Calculated properties

Task: estimate the HISS result for a 2D sheet of NbWS3Se (space group #6) (layer number N = 1) (remark: doubtful).
Answer: WF 5.9 eV

Q: What does DFT-PBEsol give for Ca2CdSb2(110) surface (space group #62) (7.7 Å thick)?
A: The ionisation energy is 3.8 eV.

Task: estimate the B3PW91 result for an oxygen substitutional on fluorine (O_F) in cesium hexafluoroiodate(V) (CsIF6) (space group #148) (1 of 18 replaced).
Answer: calculated widest band gap in the vicinity of the Fermi level 3.344 eV, calculated ε(lowest unoccupied) − ε(highest occupied) 2.210 eV, net μ_spin per cell 1 μB and largest on-site spin moment 0.220 μB

Task: estimate the DFT-PBEsol result for TiAl2Cu2 (space group #166).
Answer: density of states within about 0.4 eV of the Fermi energy 0.671 states/eV per atom

Task: estimate the DFT (r2SCAN) result for the (100) facet of praseodymium chromate(V) (PrCrO4) (space group #141) (3.6 Å thick) (remark: doubtful: it includes the strain energy of another functional's geometry).
Answer: surface energy σ 0.4 J m-2

Q: What does PET-OMat-S (machine-learned potential) give for Zr3CoNi2Al3 (space group #189)?
A: The compression modulus is 132 GPa.

Q: What does hybrid DFT (HSE06) give for an indium substitutional on tin (In_Sn) in SnSi3CGe3 (space group #160) (1 of 4 replaced) (remark: doubtful: it includes the strain energy of another functional's geometry)?
A: The energy of substitution is 0.1 eV.

Q: What does hybrid DFT (HSE06) give for a cobalt substitutional on platinum (Co_Pt) (next to 4 Pt and 8 Ti) in Ti5Pt3 (space group #65) (1 of 12 replaced)?
A: The energy of substitution is 2.1 eV.

Task: estimate the hybrid DFT (HSE06) result for a neutral Rb vacancy in Rb2KCu3As2 (space group R-3m) (32-atom cell).
Answer: calculated widest band gap in the vicinity of the Fermi level 1.693 eV and calculated ε(lowest unoccupied) − ε(highest occupied) 0.000 eV

Task: estimate the DFT (r2SCAN) result for a neutral interstitial hydrogen atom (H_i) in La2VRh3As4 (space group #115) (30-atom supercell).
Answer: maximum atomic displacement in the host lattice 0.166 angstrom

Q: What does LAK give for the (110) surface of Li2CaI4 (space group C2/m) (17.3 Å film) (remark: doubtful: it includes the strain energy of another functional's geometry)?
A: The surface energy σ is 0.2 J m-2.

Task: estimate the r²SCAN+rVV10 result for AgIn8 (space group #139) (remark: doubtful: it includes the strain energy of another functional's geometry).
Answer: formation energy per atom 0.0 eV per atom

Task: estimate the DFT-PBEsol result for V substituting for W (next to 5 S and 1 Te) in a sheet of W2S3Te (1 in 12).
Answer: net μ_spin per cell 1 μB and largest on-site spin moment 0.304 μB

Task: estimate the DFT-PBEsol result for MgWRh2(110) surface (space group #123) (4.0 Å thick).
Answer: density of states within about 0.2 eV of the Fermi energy 0.861 states/eV per atom

Task: estimate the DFT (r2SCAN) result for Mg3Y2Co2(100) surface (space group #65) (7.4 Å thick).
Answer: WF 3.4 eV

Q: What does hybrid DFT (HSE06) give for a neutral missing arsenic atom (v_As) (site 3 of 4) in Ga2AlPAs2 (space group #156) (48-atom supercell) (remark: doubtful)?
A: The net μ_spin per cell is 0.500 μB and the largest on-site spin moment is 0.039 μB.

Task: estimate the DFT (LDA) result for the (110) surface of Sr2SnO4 (space group Cmce) (13.0 Å film).
Answer: ionisation energy 5.6 eV

Task: estimate the rev-vdW-DF2 result for Zr substituting for Ta (site 3 of 4) in HfTa2WC4 (space group R3m) (25% Zr).
Answer: density of states within about 0.4 eV of the Fermi energy 0.299 states/eV per atom

Task: estimate the rVV10 result for a neutral Se vacancy (site 4 of 6) in PdZrMoSe6 (space group Cm) (27-atom cell, from the pure elements).
Answer: formation energy E_f 1.0 eV

Task: estimate the DFT-PBEsol result for a gallium substitutional on indium (Ga_In) (site 2 of 2) in SrLa5In4 (space group #123) (1 of 16 replaced).
Answer: density of states within about 0.4 eV of the Fermi energy 1.052 states/eV per atom

Q: What does r²SCAN+rVV10 give for a cobalt substitutional on ruthenium (Co_Ru) in YRuP (space group #189) (1 of 9 replaced)?
A: The density of states within about 0.4 eV of the Fermi energy is 0.346 states/eV per atom.

Q: What does DFT-PBEsol give for Zr3Ti3GeSi2(10-10) surface (space group #189) (12.2 Å thick)?
A: The WF is 3.7 eV.

Task: estimate the r²SCAN+D3(BJ)-ATM result for Ga2BP3(11-20) surface (space group #156) (7.3 Å thick).
Answer: conduction band minimum below the vacuum level 4.4 eV

Q: What does DFT-PBEsol give for Na4CuAgCl6 (space group #65)?
A: The electron effective mass is 0.37 m_0.

Task: estimate the DFT (r2SCAN) result for a neutral Sn interstitial in MgRu2Sn2 (space group P4/mbm) (30-atom cell).
Answer: maximum atomic displacement in the host lattice 2.327 angstrom

Task: estimate the r²SCAN+rVV10 result for Pt substituting for Pd in TiPdTe4 (space group P-3m1) (1 in 4).
Answer: energy of substitution -0.4 eV

Q: What does r²SCAN+rVV10 give for a chlorine substitutional on bromine (Cl_Br) (next to 1 Ca and 2 Pb) in a sheet of Ca2PbBr6 (1 of 18 replaced)?
A: The conduction band minimum below the vacuum level is 3.4 eV.

Q: What does hybrid DFT (HSE06) give for Sr2IrAuIn4(010) surface (space group #38) (11.2 Å thick)?
A: The WF is 3.5 eV.

Q: What does hybrid DFT (HSE06) give for RbKMg6Cd2P6 (space group #42)?
A: The V/N is 24 A^3/atom.

Task: estimate the r²SCAN-L result for La3Ni4Ga2 (space group #12).
Answer: density of states within about 0.4 eV of the Fermi energy 0.802 states/eV per atom

Q: What does DFT (r2SCAN) give for SrY2F8 (space group C2/m)?
A: The hole conductivity effective mass (directional harmonic mean) is 3.993 m_0 and the median of the energy distribution of optical transitions is 13.11 eV.

Task: estimate the DFT (r2SCAN) result for Ga2Al3O8(100) surface (space group #12) (9.0 Å thick).
Answer: density of states within about 0.2 eV of the Fermi energy 0.599 states/eV per atom